Simulation summary

r2SCAN meta-GGA predicts that ordered LaCu2In0.5Ga1.5 (space group P-4m2) has a field gradient Vzz (La) of 5.84 ×10²¹ V/m², a field gradient's asymmetry (La) of 0.16, a quadrupole coupling size (La) of 29.1 MHz, a highest NQR line (La) of 6.22 MHz, a field gradient Vzz (In) of -8.87 ×10²¹ V/m² and a field gradient's asymmetry (In) of 0.00.
r2SCAN+rVV10 gives LaCuI (space group P-3m1) a reflectance (450 nm) of 25 %, a reflectance (550 nm) of 18 %, a reflectance (633 nm) of 23 % and a reflectance (650 nm) of 26 %.
r2SCAN meta-GGA predicts that ScIrSi3 (space group I4mm) has an interband ε2 (0.5 eV) of 28, an interband ε2 (0.75 eV) of 36, an interband ε2 (1 eV) of 34, an interband ε2 (1.25 eV) of 27, an interband ε2 (1.5 eV) of 35 and an interband ε2 (2 eV) of 31.
r2SCAN+rVV10 predicts that Ba2SnBr (space group C2/m) has a permittivity at 633 nm (ε1) of 6.0 and a permittivity at 633 nm (ε2) of 8.6.